H in the Mo matrix with 220 ppm Rh solute at a temperature of 100 °C by PBE with harmonic transition-state theory and trapping -> log10 of the apparent D in m²/s -9.360
hydrogen in palladium with 10 vacancies per million lattice sites at 140 °C under an applied +0.8 GPa by PBE with harmonic transition-state theory and trapping (remark: positive pressure is hydrostatic tension) -> log10 of the apparent D in m²/s -9.746
H in Rh doped with 10000 ppm Ti under +1.5 GPa at T = 150 °C by PBE with harmonic transition-state theory and trapping (remark: positive pressure is hydrostatic tension) -> log10 of the apparent D in m²/s -11.99, log10 of the permeability in mol/(m s Pa^½) -14.63
deuterium in Ru-doped W (20 ppm Ru, 300 °C) by PBE with harmonic transition-state theory and trapping -> log10 of the apparent D in m²/s -8.594, log10 of the permeability in mol/(m s Pa^½) -17.64